## rhombohedral V2ZnN [No. 166]
r2SCAN+D3(BJ)-ATM results
density of states within about 0.2 eV of the Fermi level: 0.580 states/eV per atom
mean Fermi velocity: 3.280 10⁵ m/s

## orthorhombic Ir5Tl [No. 65], at the lattice parameters of Pt5Tl
DFT (PBEsol) results
density of states within about 0.2 eV of the Fermi level: 1.184 states/eV per atom

## Si4C3Ge [Pmm2]
MS-B86bl results
density of states within about 0.2 eV of the Fermi level: 0.097 states/eV per atom

## C15 TaV2 [No. 227], uniaxially strained by -3% along [110], zero transverse strain
DFT (PBEsol) results
density of states within about 0.2 eV of the Fermi level: 1.352 states/eV per atom
energy relative to the unstrained cell: 10.66 meV/atom
uniaxial stress, positive in tension: -8.580 GPa

## orthorhombic NbV3C4 [No. 25]
r2SCAN+rVV10 results
density of states within about 0.2 eV of the Fermi level: 0.614 states/eV per atom

## hexagonal LaAlSi [No. 187], at the lattice parameters of LaAlGe
HSE06 hybrid DFT results
density of states within about 0.2 eV of the Fermi level: 0.166 states/eV per atom

## LaAg [Pm-3m], on the lattice of LaIn
WC results
density of states within about 0.2 eV of the Fermi level: 1.141 states/eV per atom
mean Fermi velocity: 4.180 10⁵ m/s

## trigonal La3N2S [No. 164]
vdW-DF3-opt1 results
density of states within about 0.2 eV of the Fermi level: 0.234 states/eV per atom